Computed values

Formula, Symmetry, System, Functional, Result
monoclinic Ti₃Si₃N₈, Pm, -, MACE-MPA-0+D3(BJ) (machine-learned potential), mean atomic volume 12 Å3/atom
tetragonal CoNiAl₂, P4/mmm, sheared by +4.5% between the [100] and [001] axes, SevenNet-l3i5 (machine-learned potential), energy difference ΔE with respect to the unstrained lattice 6.506 meV/atom; τ_shear 3.923 GPa